Calculations on the (110) surface of ZrTiSi<sub>4</sub> (zirconium titanium silicide) in F222 (4.3 Å slab) with DFT (PBEsol) (remark: doubtful: the cells may differ in a second way, such as a distortion that only some of them made, so their differences needn't come from the stated change) yield a work function of 3.7 eV.